We ran the study of adsorption in HSE06 (starting from r2SCAN's structures) on a (0001)-oriented surface of aluminum titanium vanadium nitride (AlTi2V2N3) in P63/mmc and found that its ΔE_Cl* (HSE06) is -2.73 eV.

We ran the study of adsorption in HSE06 (starting from r2SCAN's structures) on the (0001) surface of Ti2IrGa3 in P63/mmc and found that its ΔE_Cl* (HSE06) is -2.06 eV.

We ran the study of adsorption in HSE06 (starting from r2SCAN's structures) on a (110)-oriented surface of ZrMo2Al4 intermetallic in I4/mmm and found that its ΔE_Cl* (HSE06) is -1.899 eV.

We ran the study of adsorption in HSE06 (starting from r2SCAN's structures) on the (210) surface of Ni4GeB in P21/m and found that its ΔE_Cl* (HSE06) is -1.307 eV.